With transition-state theory on ωB97M-V//r2SCAN+rVV10, we obtain for tetrakis(dimethylamido)hafnium adsorbed on a full inhibitor layer of chlorotrimethylsilane (bound by SiMe3Cl + H* → SiC3H9* + HCl; 2.5 per nm²), less one molecule per cell, on amorphous HfO2 with 6.7 OH per 100 Å² of surface (10 Pa gas pressure, 1.19 nm² cell) (remark: not checked against measurements; one patch of a glass that a learned potential made; with estimated vibrations) a lg θeq for molecular adsorption at 250 °C, with no reactions considered of -4.6.

Calculations on S on P's site in zinc-blende BP in F-43m (charge +1) with DFT-HSE06 yield an onsite force constant Φii of the sulfur atom along any direction of 19.2 eV/Å².

Calculations on the gas-phase ion-pair formation e⁻ + GeHMeCl → GeMeCl⁺ + H⁻ + e⁻ with CCSD(T)//ωB97X-D3(BJ) (remark: not checked against measurements) yield an Eth (thermochemical, 0 K) of 9.98 eV.

With harmonic transition-state theory on r2SCAN+rVV10//rev-vdW-DF2, we obtain for the loss of one F atom from adsorbed AlH2F to the Ru(0001) surface, leaving AlH2* and F* (remark: the same calculation in rev-vdW-DF2 missed its lab check on barriers) a log10 kf(200 °C) in s⁻¹ of -8.5, a log10 kf(300 °C) in s⁻¹ of -4.7, a log10 kf(400 °C) in s⁻¹ of -2.1, a log10 kb (s⁻¹ per site, unit coverages) at 300 °C of 11.5 and a log10 of the reaction probability per incident gas molecule at 300 °C of 0.0.

Calculations on vacancy-assisted yttrium migration in nickel monosilicide in Pnma, No. 62 (Ni sublattice, paired with V_Ni, lattice parameters b < a < c, rich limits at the elemental references or the onset of spontaneous vacancy formation, other compounds not considered) with PBEsol on r2SCAN geometries (remark: the same calculation in r2SCAN missed its lab check; diffusion in real samples may be far faster) yield an Ea for diffusion, equilibrium cv, Ni-rich of 2.53 eV and an Ea for diffusion, equilibrium cv, Si-rich of 1.35 eV.

With HISS, we obtain for Cl_O in amorphous In-Ga-Zn-O (In:Ga:Zn = 4:1:1) (former O site (4 × In, originally 2.12, 2.15, 2.17, 2.20 Å), EF at CB edge, vs. 1/2 Cl2 and 1/2 O2) (remark: a learned potential made the glass; not checked against measurements; one site in one model) a formation energy in charge state +1 of 2.53 eV.

Calculations on Si2H6 adsorbed on methylated amorphous SiO2 (a model of SiOCH), with 2.8 Si-CH3 and 1.4 OH per nm² (1.45 nm² cell) with transition-state theory on optB88-vdW//r2SCAN+rVV10 (remark: not checked against measurements; one patch of a glass that a learned potential made; the slab may have a lower form) yield an activation energy of non-dissociative desorption at 250 °C (Arrhenius) of 0.49 eV, a log10 of the first-order rate constant for molecular desorption in s⁻¹ at 150 °C of 9.3, a log10 of the first-order rate constant for molecular desorption in s⁻¹ at 250 °C of 10.4, a log10 of the first-order rate constant for molecular desorption in s⁻¹ at 350 °C of 11.2 and a log10 of the first-order rate constant for molecular desorption in s⁻¹ at 450 °C of 11.7.

Calculations on an O atom (bonded to 3 Ga; 2.88 Å from the defect) at interstitial H (charge +1; as a hydroxyl; nearest metals Ga at 2.3 Å, Ga at 2.4 Å, Ga at 2.4 Å, Ga at 2.8 Å and Ga at 3.0 Å) in amorphous Ga2O3 with HSE06 on r2SCAN geometries (remark: such values missed their lab check; a learned potential made the glass) yield a ¹⁷O quadrupole coupling constant (C_Q) of 4.43 MHz.

With harmonic transition-state theory on r2SCAN+rVV10//rev-vdW-DF2, we obtain for the dissociation step *CoH(PF3)4 → *CoH(PF3)3 + *PF3 on the (100) facet of CoSi terminated by both Co and Si (remark: the same calculation in rev-vdW-DF2 missed its lab check on barriers; the energy of spin polarization is rev-vdW-DF2's; only an estimate, as no saddle converged; the slab's lower magnetic state isn't used) a log10 kb (s⁻¹ per site, unit coverages) at 300 °C of -16.8.

With r2SCAN + Boltzmann transport with a constant mean free path, we obtain for ScCuSi in Pnma (r2SCAN structure, axes b < a < c) (remark: this method missed its lab check; the bands' parts of the mean Hall coefficient nearly cancel, so unequal scattering could change even its sign) an apparent carrier density 1/(e·abs(⟨RH⟩)) at 295 K of 1.17 ×10²² cm⁻³ and a μH/λ at 295 K (mean free path λ in nm) of 1.56 cm² V⁻¹ s⁻¹.

Calculations on the reaction OH* + MeSO3H → O3SMe* + H2O (surface group's replacement) on hydroxylated bixbyite Y2O3(111) (3.1 bridging OH nm⁻²) (slab model with a 1.94 nm² lateral cell) with RPBE//r2SCAN+rVV10 (remark: not checked against measurements) yield a reaction energy for the lowest-energy site found, between separated reactants and separated products of -1.23 eV.

Calculations on gaseous BH3(OMe2) (name: (dimethyl ether)trihydridoboron) with ωB97M-V//ωB97X-D3(BJ) (remark: the ion is at best metastable) yield a proportion of B 2p character in the extra electron's orbital at the fragmented anion geometry of 98 % and an excess-electron orbital RMS radius, dissociated anion of 2.4 Å.

With RPBE//r2SCAN+rVV10, we obtain for the etch step (*Si)2(*SiH)Si(OH) + H2O(g) → (*Si)2Si(OH)2 + *SiH2 (H2O breaking the Si-Si dimer bond) on half-OH, half-H terminated Si(100)-(2×1) surface (one of each per dimer, every OH on the same side of the row) (periodic surface cell, 1.18 nm² in area) (remark: not checked against measurements) a ΔE_ads before reaction (negative if bound) of -0.31 eV and a reaction energy with the separated reactants as the zero of energy of -0.29 eV.

Calculations on a Zn atom (bonded to 4 O; 3.78 Å from the defect) at an O vacancy holding one H (charge -1; as H on metal; the missing O was bonded to 1 In, 2 Ga and 1 Zn; nearest metals Ga at 1.6 Å, In at 1.8 Å, Ga at 2.1 Å, Zn at 2.6 Å and Zn at 3.6 Å) in In-Ga-Zn oxide (amorphous, 1:2:1 metal atomic ratio) with HSE06 on r2SCAN geometries (remark: such values missed their lab check; a learned potential made the glass; metals trap two of the electrons, and in HSE06 such forms are almost never as stable as charge +1) yield a ⁶⁷Zn quadrupolar coupling constant C_Q of -23.9 MHz.

Calculations on pyrrole adsorbed on bare TiN(100) (adsorbed without dissociation, 0.86/nm²) with r2SCAN+rVV10 (remark: this method missed its lab check) yield an adsorbate binding energy Eb (more negative = stronger binding) of -0.79 eV.

With DFT-HSE06, we obtain for Zr2Al3 in Fdd2, No. 43 (at the r2SCAN equilibrium geometry, lattice constants ordered c < a < b) a product of bulk resistivity and electron mean free path for current along a, with constant mean free path of 22.4 ×10⁻¹⁶ Ω m², a resistivity–mean free path product for transport along b, constant-λ approximation of 29.0 ×10⁻¹⁶ Ω m², a c-axis ρ₀λ figure of merit in the constant-mean-free-path approximation of 14.2 ×10⁻¹⁶ Ω m² and a resistivity times electron mean free path (same λ for all states, from the directional mean of the conductivity) of 20.1 ×10⁻¹⁶ Ω m².